First-principles data

1. C₁₂H₁₄N₄ [#2]: r²SCAN+rVV10 and r²SCAN mean longitudinal optical phonon energy 67 meV
2. PdSiS₃ [#12]: r²SCAN+rVV10 and r²SCAN mean longitudinal optical phonon energy 57 meV
3. half-Heusler TaIrGe: DFT-r2SCAN mean longitudinal optical phonon energy 30 meV
4. SrTi(PO4)2 [C2/m]: DFT-r2SCAN mean longitudinal optical phonon energy 50 meV
5. Sr₃Al₂N₄ [#15]: DFT-r2SCAN mean longitudinal optical phonon energy 56 meV
6. CsTe₂O₆ [#166]: DFT-r2SCAN mean longitudinal optical phonon energy 49 meV
7. La₃BO₃N₂ [#62]: DFT-r2SCAN mean longitudinal optical phonon energy 59 meV
8. BP (boron phosphide) [#166]: DFT-r2SCAN mean longitudinal optical phonon energy 82 meV
9. Cu2HfTe2S [C2/m]: DFT-r2SCAN mean longitudinal optical phonon energy 21 meV
10. La2Mo3O12 [C2/c]: DFT-r2SCAN mean longitudinal optical phonon energy 52 meV
11. Na₅NpO₆ [#12]: DFT-r2SCAN mean longitudinal optical phonon energy 42 meV
12. cubic cadmium sulfide [#216]: DFT-r2SCAN mean longitudinal optical phonon energy 36 meV